Calculated properties

At the r2SCAN level, Pd3Cu2F10 [P2_1/c] shows a formation energy of -1.56 eV/atom. At the r²SCAN+rVV10 level, DyLiCs2Cl6 [Fm-3m] shows a formation energy of -2.53 eV/atom. At the r²SCAN+rVV10 level, In2NaKPo4 [P4/mcc] shows a formation energy of -0.63 eV/atom. When Cs2CeCl6 (phase not stated) is measured, the formation enthalpy is -1974.1 kJ/mol (298 K). According to PBE, Cs2CeCl6 (cesium hexachlorocerate(IV)) [I4/m] has a formation energy of -2.11 eV/atom.